Calculated properties

We ran r2SCAN+rVV10 on monoclinic ordered Sr0.75Ca0.25I0.5Br1.5 (space group C2/m) and found that its minimum calcium–bromine bond distance d_min is 2.87 Å, its minimum strontium–bromine bond distance d_min is 3.03 Å and its minimum strontium–iodine bond distance d_min is 3.22 Å.
When BaSb2As (space group C2/m) is calculated with r2SCAN+rVV10, the nearest-neighbour As–As distance is 2.49 Å, the minimum antimony–arsenic bond distance d_min is 2.67 Å and the minimum barium–antimony bond distance d_min is 3.47 Å.
We ran r²SCAN on trigonal PrPm2N3 (space group P-3m1) and found that its minimum promethium–nitrogen bond distance d_min is 2.56 Å and its minimum praseodymium–nitrogen bond distance d_min is 2.59 Å.
We ran r²SCAN on monoclinic YBi3Ti3O12 (space group Pc) and found that its minimum titanium–oxygen bond distance d_min is 1.72 Å, its minimum bismuth–oxygen bond distance d_min is 2.20 Å and its minimum yttrium–oxygen bond distance d_min is 2.28 Å.
When monoclinic Pd8ZnIn2 (space group C2/m) is calculated with r²SCAN, the minimum palladium–zinc bond distance d_min is 2.61 Å, the minimum palladium–indium bond distance d_min is 2.68 Å and the nearest-neighbour Pd–Pd distance is 2.70 Å.
When Ca4AuIn3 (space group P4/mmm) is calculated with r²SCAN, the minimum calcium–gold bond distance d_min is 3.15 Å and the minimum calcium–indium bond distance d_min is 3.30 Å.
When orthorhombic MnCr2MoO8 (space group Cmmm) is calculated with r2SCAN+U, the minimum chromium–oxygen bond distance d_min is 1.91 Å, the minimum manganese–oxygen bond distance d_min is 1.92 Å and the minimum molybdenum–oxygen bond distance d_min is 1.92 Å.
We ran r²SCAN on rhombohedral Cr6US8 (space group R-3) and found that its minimum chromium–sulfur bond distance d_min is 2.34 Å and its minimum uranium–sulfur bond distance d_min is 2.82 Å.
We ran r2SCAN+rVV10 on C15H12O4 (space group P21) and found that its minimum hydrogen–oxygen bond distance d_min is 0.98 Å, its minimum carbon–hydrogen bond distance d_min is 1.08 Å, its minimum carbon–oxygen bond distance d_min is 1.22 Å and its nearest-neighbour C–C distance is 1.33 Å.
We ran r²SCAN on Y2MgRh4P3 (space group P-4m2) and found that its minimum rhodium–phosphorus bond distance d_min is 2.26 Å, its minimum magnesium–rhodium bond distance d_min is 2.58 Å and its minimum yttrium–rhodium bond distance d_min is 2.99 Å.
When hexagonal Nb6MnAl2 (space group P-62m) is calculated with r²SCAN, the minimum niobium–manganese bond distance d_min is 2.49 Å and the minimum niobium–aluminum bond distance d_min is 2.76 Å.
We ran r²SCAN on ScTiN (space group Pnma) and found that its minimum titanium–nitrogen bond distance d_min is 2.06 Å and its minimum scandium–nitrogen bond distance d_min is 2.19 Å.
When monoclinic Ba2Ni2Sb2N (space group C2/m) is calculated with r²SCAN, the minimum nickel–nitrogen bond distance d_min is 1.76 Å, the minimum nickel–antimony bond distance d_min is 2.56 Å and the minimum barium–nitrogen bond distance d_min is 2.88 Å.
We ran r²SCAN on triclinic Sc13Co2 (space group P-1) and found that its minimum scandium–cobalt bond distance d_min is 2.46 Å and its nearest-neighbour Sc–Sc distance is 3.18 Å.
We ran r²SCAN on SrLa2BeO5 (space group Pna21) and found that its minimum beryllium–oxygen bond distance d_min is 1.62 Å, its minimum lanthanum–oxygen bond distance d_min is 2.40 Å and its minimum strontium–oxygen bond distance d_min is 2.57 Å.
We ran r2SCAN+U on monoclinic SrGaWO5 (space group C2/c) and found that its minimum gallium–oxygen bond distance d_min is 1.83 Å, its minimum tungsten–oxygen bond distance d_min is 1.94 Å and its minimum strontium–oxygen bond distance d_min is 2.48 Å.
When monoclinic Ag3InBr2F6 (space group C2/m) is calculated with r²SCAN, the minimum indium–fluorine bond distance d_min is 2.08 Å, the minimum silver–fluorine bond distance d_min is 2.33 Å and the minimum silver–bromine bond distance d_min is 2.56 Å.
We ran r²SCAN on cubic Ni21SnB20 (space group Pm-3m) and found that its nearest-neighbour B–B distance is 1.76 Å, its minimum nickel–boron bond distance d_min is 2.00 Å and its minimum nickel–tin bond distance d_min is 2.96 Å.
When orthorhombic FrPa2F11 (space group Ibam) is calculated with r²SCAN, the minimum protactinium–fluorine bond distance d_min is 2.07 Å and the minimum francium–fluorine bond distance d_min is 3.11 Å.
When monoclinic ordered AuBSe1.5S0.5 (space group C2) is calculated with r²SCAN, the minimum boron–sulfur bond distance d_min is 1.95 Å, the minimum boron–selenium bond distance d_min is 2.09 Å and the minimum gold–sulfur bond distance d_min is 2.48 Å.
We ran r²SCAN on monoclinic Ti6Rh2N (space group P2_1/c) and found that its minimum titanium–nitrogen bond distance d_min is 2.04 Å and its minimum titanium–rhodium bond distance d_min is 2.43 Å.
When tetragonal Zr6MnCu (space group I4/mmm) is calculated with r²SCAN, the minimum zirconium–copper bond distance d_min is 2.85 Å, the minimum zirconium–manganese bond distance d_min is 2.85 Å and the nearest-neighbour Zr–Zr distance is 3.13 Å.
When Co2Rh5Pt2 (space group C2/m) is calculated with r²SCAN, the minimum cobalt–rhodium bond distance d_min is 2.62 Å, the nearest-neighbour Pt–Pt distance is 2.64 Å and the nearest-neighbour Rh–Rh distance is 2.65 Å.
We ran r2SCAN+rVV10 on monoclinic Cs2Cu2PdBr6 (space group C2/m) and found that its minimum copper–bromine bond distance d_min is 2.33 Å, its minimum palladium–bromine bond distance d_min is 2.47 Å and its minimum cesium–palladium bond distance d_min is 3.49 Å.